DFT results

Vanadium at the titanium position in L12 TiPd₃ (1 in 8) was studied in PBEsol, where its substitutional energy equals 1.7 eV.